{"compound": "wet-etch step in which aqueous NH2O⁻ breaks the Ge-H bond of SiGe (modeled as the cluster GeH2(SiH3)-H)", "system": "with 3 extra explicit water molecules and 1 M etchant, via an associative route", "method": "r2SCAN-D4/SMD//B3LYP-D4", "remark": "this method missed its lab check", "Gibbs energy of the reactant complex relative to the separated reactants (25 °C) [kJ/mol]": 29.1, "Gibbs energy of the intermediate relative to the separated reactants (adduct, 25 °C) [kJ/mol]": 79.7, "Gibbs energy of the second transition state relative to the separated reactants (Ge-H breaks and H transfer, 25 °C) [kJ/mol]": 110.5, "Gibbs energy of the product complex relative to the separated reactants (25 °C) [kJ/mol]": 21.6}
{"compound": "CoAl", "space_group": "Pm-3m", "system": "under a constant hydrostatic tension of 2 GPa", "method": "PBEsol", "lattice constant a [Å]": 2.834, "expt.": "CoAl (β, B2, CsCl type, Pm-3m) at ambient pressure: a = 2.88 Å (phase in Co-Al-W alloys)"}